DFT results

When a Zn atom (neighbours O at 1.94, 1.96, 2.00 and 2.21 Å; nearest metal Ga at 3.08 Å; 2.61 Å from the defect) at interstitial H (charge +1; as a hydroxyl; nearest metals Zn at 2.6 Å, In at 2.6 Å, In at 2.7 Å, Ga at 3.3 Å and Ga at 3.6 Å) in low-density amorphous InGaZnO4 (4.75 g/cm³) is calculated with HSE06 on r2SCAN geometries (remark: such values missed their lab check; a learned potential made the glass; includes a lasting rearrangement of the glass; the sign means little, as η is near 1), the quadrupole coupling C_Q of ⁶⁷Zn is 14.9 MHz and the field-gradient asymmetry η is 1.